Formula; System; Method; Remark; Result
ordinary bond between two As atoms in the near-interface region of Al₂O₃ on (001)-oriented, As-terminated In₀.₅Ga₀.₅As; 1.2 Å into the In0.5Ga0.5As from interface 1, the upper As-terminated (001) face of In0.5Ga0.5As against Al2O3, total charge 0, reaction: among the atoms of As-As + HF, a step that breaks As-As, Al-O and F-H and forms As-As, As-H, Al-F and Al-F; HISS + transition-state theory with a kT/h prefactor; "one path at one site in one model; a more direct path may be much lower; an end point may not be fully relaxed; not checked against measurements"; "log10(kf/s⁻¹) with zero-point energy correction at 125 °C 10.2; log10(kf/s⁻¹) with zero-point energy correction at 400 °C 11.5; log10 of the reverse-reaction rate per second with zero-point vibrational energy correction, 125 °C -12.9; log10 of the reverse-reaction rate per second with zero-point vibrational energy correction, 400 °C -2.1"
oxygen vacancy (V_O) close to the interface between amorphous Al₂O₃ and amorphous InGa₃Zn₂O₈; 4.9 Å into the amorphous InGa3Zn2O8 from interface 1, total charge 0, reaction: the O vacancy + H2 → 2 H on its cations; HISS + transition-state theory with a kT/h prefactor; "one path at one site in one model; not checked against measurements"; "log10(kf/s⁻¹) with zero-point energy correction at 125 °C 3.9; log10(kf/s⁻¹) with zero-point energy correction at 400 °C 7.8; log10 of the reverse-reaction rate per second with zero-point vibrational energy correction, 125 °C -2.2; log10 of the reverse-reaction rate per second with zero-point vibrational energy correction, 400 °C 4.2"
oxygen vacancy (V_O) close to the interface between amorphous SiO₂ and amorphous InGaZnO₄; 2.2 Å into the amorphous InGaZnO4 from interface 2, total charge +1, reaction: H in the O vacancy → the vacancy + H on a nearby anion; HSE06 + transition-state theory with a kT/h prefactor; "one path at one site in one model; not checked against measurements"; "log10(kf/s⁻¹) with zero-point energy correction at 125 °C -2.7; log10(kf/s⁻¹) with zero-point energy correction at 400 °C 3.9"
O_3≡Si• defect near the SiO₂/Si(001) interface (model 3); 3.6 Å into the amorphous SiO2 from interface 2, total charge 0, reaction: Si• + HCl → Si-Cl + H; r2SCAN+rVV10 + transition-state theory with a kT/h prefactor; "one path at one site in one model; the released atom ends up bonded, not free; not checked against measurements"; "log10(kf/s⁻¹) with zero-point energy correction at 125 °C 7.3; log10(kf/s⁻¹) with zero-point energy correction at 400 °C 9.8"
an O vacancy near the interface of monoclinic HfO2(001) on amorphous SiO2; 0.2 Å into the monoclinic HfO2 from interface 1, total charge 0, reaction: the O vacancy + H2 → 2 H on its cations; r2SCAN+rVV10 + transition-state theory with a kT/h prefactor; "one path at one site in one model; not checked against measurements"; "log10(kf/s⁻¹) with zero-point energy correction at 125 °C 3.0; log10(kf/s⁻¹) with zero-point energy correction at 400 °C 7.3; log10 of the reverse-reaction rate per second with zero-point vibrational energy correction, 125 °C -6.9; log10 of the reverse-reaction rate per second with zero-point vibrational energy correction, 400 °C 1.4"
single O vacancy in the near-interface region of an amorphous SiO₂/(2̄01)-oriented β-Ga₂O₃ structure; 1.0 Å into the β-Ga2O3 from interface 1, total charge +1, reaction: H in the O vacancy → the vacancy + H on a nearby anion; HISS + transition-state theory with a kT/h prefactor; "one path at one site in one model; not checked against measurements"; "log10(kf/s⁻¹) with zero-point energy correction at 125 °C -9.7; log10(kf/s⁻¹) with zero-point energy correction at 400 °C -0.2; log10 of the reverse-reaction rate per second with zero-point vibrational energy correction, 125 °C -18.0; log10 of the reverse-reaction rate per second with zero-point vibrational energy correction, 400 °C -5.1"
C dangling bond back-bonded to three Si atoms near the interface of SiO₂ on the polar faces of 4H-SiC (model 3); 0.7 Å into the 4H-SiC from interface 2, the C face, (000-1), of 4H-SiC against SiO2, total charge 0, reaction: C• + H2 → C-H + H; r2SCAN + transition-state theory with a kT/h prefactor; "one path at one site in one model; the same calculation in HSE06 missed its lab check"; "log10(kf/s⁻¹) with zero-point energy correction at 125 °C 10.5; log10(kf/s⁻¹) with zero-point energy correction at 400 °C 11.7"
•N≡Ga3 center near the Si₃N₄ interface with polar GaN surfaces; 0.8 Å into the GaN from interface 2, the N face, (000-1), of GaN against Si3N4, total charge +1, reaction: N-H + H on an anion → bare N + H2; HISS + transition-state theory with a kT/h prefactor; "one path at one site in one model; more than one step, with one saddle converged; a lower spin state wasn't relaxed; not checked against measurements"; "log10(kf/s⁻¹) with zero-point energy correction at 125 °C -60.5; log10(kf/s⁻¹) with zero-point energy correction at 400 °C -30.3"
oxygen vacancy near the Al₂O₃/Ge(001) interface; 0.4 Å into the amorphous Al2O3 from interface 1, the upper (001) face of Ge against Al2O3, total charge 0, reaction: among the atoms of the O vacancy + H2, a step that breaks Ge-H, Ge-H and Al-O and forms Ge-H, Ge-H, Ge-O, O-Al, Al-O and Al-H; RPBE + transition-state theory with a kT/h prefactor; "one path at one site in one model; a more direct path may be much lower; not checked against measurements"; "log10(kf/s⁻¹) with zero-point energy correction at 125 °C 4.3; log10(kf/s⁻¹) with zero-point energy correction at 400 °C 8.1; log10 of the reverse-reaction rate per second with zero-point vibrational energy correction, 125 °C 6.1; log10 of the reverse-reaction rate per second with zero-point vibrational energy correction, 400 °C 9.1"
Si₀.₇₅Ge₀.₂₅(001)/SiO₂ interface with Si₀.₇₅Ge₀.₂₅ pseudomorphically strained to Si; Si dangling bond (backed by two Si and one Ge, a model of the Pb1 centre) near the interface, 1.0 Å into the Si0.75Ge0.25 from interface 1, total charge 0, reaction: Si-H + H′2 → Si-H′ + HH′; HISS + transition-state theory with a kT/h prefactor; "one path at one site in one model; the same calculation in HSE06 missed its lab check"; "log10(kf/s⁻¹) with zero-point energy correction at 125 °C -22.4; log10(kf/s⁻¹) with zero-point energy correction at 400 °C -7.7; log10 of the reverse-reaction rate per second with zero-point vibrational energy correction, 125 °C -24.5; log10 of the reverse-reaction rate per second with zero-point vibrational energy correction, 400 °C -9.0"
Si dangling bond (backed by one Ge, one O and one Si) near the interface of HfO₂/SiO₂ on Si₀.₇₅Ge₀.₂₅(001) strained to Si; 0.6 Å into the Si0.75Ge0.25 from interface 1, the upper (001) face of Si0.75Ge0.25 against SiO2, total charge 0, reaction: Si-H + NH3 → Si-NH2 + H2; HSE06 + transition-state theory with a kT/h prefactor; "one path at one site in one model; the molecule starts bonded to another atom; an end point may not be fully relaxed; more than one step, with one saddle converged; not checked against measurements"; "log10(kf/s⁻¹) with zero-point energy correction at 125 °C -33.6; log10(kf/s⁻¹) with zero-point energy correction at 400 °C -14.4"
a regular Zr-O bond near the interface of amorphous ZrO2 on amorphous SiO2; 2.1 Å into the amorphous ZrO2 from interface 1, total charge 0, reaction: Zr-O + H2O → Zr-OH + H-O; r2SCAN+rVV10 + transition-state theory with a kT/h prefactor; "one path at one site in one model; the bonds that change differ from those named; an end point may not be fully relaxed; may include a change elsewhere in the stack; more than one step, with one saddle converged; not checked against measurements"; "log10(kf/s⁻¹) with zero-point energy correction at 125 °C -9.5; log10(kf/s⁻¹) with zero-point energy correction at 400 °C -0.1"